ZrCoNiZn (F222) | r2SCAN | largest Co–ligand distance in the first coordination shell: 2.615 Å
CoPt2Ni8 (C2/m), -1% biaxial strain in the (010) plane | PBEsol | largest Co–ligand distance in the first coordination shell: 2.504 Å | perpendicular strain ε_⊥ along the (010) normal: 1.211 %
FeCoB2 (Amm2, No. 38) | PBEsol | largest Co–ligand distance in the first coordination shell: 2.115 Å
Co2PtSiGe (Amm2, No. 38), under 4 GPa pressure | PBEsol | largest Co–ligand distance in the first coordination shell: 2.785 Å | volume strain ε_V: -2.157 %
Y2Co2CIn2 (C2/m, No. 12), under 5 GPa pressure | r2SCAN | largest Co–ligand distance in the first coordination shell: 1.752 Å | volume strain ε_V: -4.838 %
CoPdNi (Imm2), +1.6% biaxial strain in the (001) plane | PBEsol | largest Co–ligand distance in the first coordination shell: 2.652 Å | perpendicular strain ε_⊥ along the (001) normal: -1.394 %
Mn3Co5 (Pmm2), +3% biaxial strain in the (001) plane | PBEsol | largest Co–ligand distance in the first coordination shell: 2.492 Å | perpendicular strain ε_⊥ along the (001) normal: -1.744 %
RuCoNi2 (Imm2, No. 44), +0.75% uniaxial deformation along [001] | PBEsol | largest Co–ligand distance in the first coordination shell: 2.558 Å | mean transverse normal strain: -0.199 %
Zr2CoGe2 (C2/m, No. 12), under 5 GPa pressure | r2SCAN | largest Co–ligand distance in the first coordination shell: 2.423 Å | volume strain ε_V: -2.994 %
Co2NiCu3Sn2 (Pm, No. 6), +1% uniaxial deformation along [001] | PBEsol | largest Co–ligand distance in the first coordination shell: 2.823 Å | mean transverse normal strain: -0.336 %
CoIrGe2 (P21, No. 4), +0.8% uniaxial deformation along [001] | r2SCAN | largest Co–ligand distance in the first coordination shell: 3.003 Å | mean transverse normal strain: -0.367 %
V5Co (Cmmm, No. 65), under biaxial strain of +1.5% in the (001) plane | r2SCAN | largest Co–ligand distance in the first coordination shell: 2.533 Å | perpendicular strain ε_⊥ along the (001) normal: -1.868 %